First-principles data

noncrystalline SiO₂ surface with 4.1 OH per 100 Å², etch step (*O)2SiF2 + SF4(g) → (*O)SiF3 + *OSF3 (SF4 breaking the Si-O back bond; once the site has reacted with 1 HF), at the silicon atom that originally has 1.57 and 1.58 Å Si-F bonds and 1.59 and 1.61 Å Si-O bonds, losing the 1.61 Å bond, 1.45 nm² per cell; transition-state theory on RPBE//r2SCAN+rVV10 (remark: r2SCAN+rVV10 missed its lab check on barriers; a higher saddle may lie on the way; a lower path may exist; one patch of a glass that a learned potential made; one site of one small amorphous model; the surface is metastable, as it has a lower form); base-10 logarithm of the reaction rate in s⁻¹ per unoccupied site, starting from the gaseous reactant at 1 Torr and 25 °C: -20.3; base-10 logarithm of the reaction rate in s⁻¹ per unoccupied site, starting from the gaseous reactant at 1 Torr and 250 °C: -11.4; base-10 logarithm of the reaction rate in s⁻¹ per unoccupied site, starting from the gaseous reactant at 1 Torr and 600 °C: -6.5
hydroxylated monoclinic HfO₂ (1̄11) facet with 2.3 terminal OH and 2.3 μ-OH groups per nm², surface Hf atom (bonded to 6 O, and to F of the adsorbate; 1.6 Å below the adsorbate-free surface's top heavy atom; one of 2 alike) beside intact adsorbed TaF5, 0.76 nm⁻² coverage; r2SCAN on r2SCAN+rVV10 geometries (remark: partly dissociated, with a bond stretched by over 18%; a bond of the surface opens); ground-state Bader charge of Hf: 2.68 e; final-state Bader charge of Hf, including the core-hole charge: 2.85 e; initial-state ΔBE(Hf 4f7/2) range across like atoms (max − min): 0.07 eV